Simulation summary

Calculations on a pair made of a vacancy on the silicon sublattice and a hydrogen interstitial in quartz (silica) [P3221, trigonal] (ground-state configuration in each charge state) with DFT-r2SCAN (remark: depends on the cell's size; not checked against measurements) yield a pressure coefficient of the (+1/0) transition level relative to the valence band maximum of 15 meV/GPa and a linear pressure coefficient of E_CBM − ε(+1/0) of 78 meV/GPa.